Computed values

Sr3MnO5 (space group I4/mcm) | r²SCAN+U | spacing between the uppermost valence band and the next one of like spin: 0.05 eV
K3Ca2TcO6 (space group C2/m) | r2SCAN | spacing between the uppermost valence band and the next one of like spin: 0.04 eV
CsMnHP3O10 (space group C2) | r²SCAN+U | spacing between the uppermost valence band and the next one of like spin: 0.92 eV
AcFeHfO5 (space group C2/c) | r²SCAN+U | spacing between the uppermost valence band and the next one of like spin: 0.00 eV
Cs2RbIrO4 (space group I-4m2) | r2SCAN | spacing between the uppermost valence band and the next one of like spin: 0.01 eV
SnMoF5 (space group C2/c) | r²SCAN+U | spacing between the uppermost valence band and the next one of like spin: 0.19 eV
Fe2PaWO8 (space group I-4m2) | r²SCAN+U | spacing between the uppermost valence band and the next one of like spin: 0.61 eV
Cs2CaCrBr6 (space group C2/m) | r²SCAN+U+rVV10 | spacing between the uppermost valence band and the next one of like spin: 1.01 eV
CsCoTiSe3 (space group P2_1/m) | r²SCAN+rVV10 | spacing between the uppermost valence band and the next one of like spin: 0.11 eV
RaPdF4 (space group Cmc21) | r2SCAN | spacing between the uppermost valence band and the next one of like spin: 0.00 eV
Li4PbMnO6 (space group C2) | r²SCAN+U | spacing between the uppermost valence band and the next one of like spin: 0.05 eV
LiPaMoO4 (space group C2/m) | r²SCAN+U | spacing between the uppermost valence band and the next one of like spin: 0.19 eV
BaLaBiNiO6 (space group P1) | r²SCAN+U | spacing between the uppermost valence band and the next one of like spin: 0.20 eV
Cs2ZnNp2S6 (space group C2/m) | r²SCAN+rVV10 | spacing between the uppermost valence band and the next one of like spin: 0.08 eV
RbNa2UBr6 (space group R3) | r²SCAN+U | spacing between the uppermost valence band and the next one of like spin: 0.00 eV | energy offset to the valence-band maximum of the other spin channel: 2.38 eV
MnGa2S4 (manganese thiogallate) (space group P-42m) | r2SCAN | spacing between the uppermost valence band and the next one of like spin: 0.00 eV
Sr2Ag3RuO6 (space group C2/m) | r2SCAN | spacing between the uppermost valence band and the next one of like spin: 0.01 eV
Rb2LaNpS4 (space group P2/m) | r²SCAN+rVV10 | spacing between the uppermost valence band and the next one of like spin: 0.25 eV
Mn4SnO8 (space group C2/m) | r²SCAN+U | spacing between the uppermost valence band and the next one of like spin: 0.26 eV
NaEuP2O7 (space group P2_1/c) | r2SCAN | spacing between the uppermost valence band and the next one of like spin: 0.00 eV
LaZnFeSnO6 (space group Pc) | r²SCAN+U | spacing between the uppermost valence band and the next one of like spin: 0.00 eV
ZrTiI6 (space group C2/m) | r²SCAN+U+rVV10 | spacing between the uppermost valence band and the next one of like spin: 0.04 eV
Cs2SrPu3O12 (space group R-3m) | r2SCAN | spacing between the uppermost valence band and the next one of like spin: 0.52 eV
Rb2CuCl3F (space group Amm2) | r²SCAN+rVV10 | spacing between the uppermost valence band and the next one of like spin: 0.59 eV
Rb3NaIr2O8 (space group C2/m) | r2SCAN | spacing between the uppermost valence band and the next one of like spin: 0.03 eV
CuGa2O4 (copper(II) gallate) (space group I4_1/amd) | r2SCAN | spacing between the uppermost valence band and the next one of like spin: 0.00 eV
Ba2Cu2Cm2Ti2O11 (space group P4/mmm) | r2SCAN | spacing between the uppermost valence band and the next one of like spin: 0.10 eV
Sr2CePaO6 (space group P2_1/c) | r2SCAN | spacing between the uppermost valence band and the next one of like spin: 0.00 eV
CuIn2GeO6 (space group P1) | r2SCAN | spacing between the uppermost valence band and the next one of like spin: 0.38 eV
AgTi(SO4)2 (space group C2/m) | r²SCAN+U | spacing between the uppermost valence band and the next one of like spin: 0.76 eV
Sr2MnTiO6 (space group P4/mmm) | r²SCAN+U | spacing between the uppermost valence band and the next one of like spin: 0.00 eV
SrCaCuO2Cl2 (space group I4mm) | r2SCAN | spacing between the uppermost valence band and the next one of like spin: 0.83 eV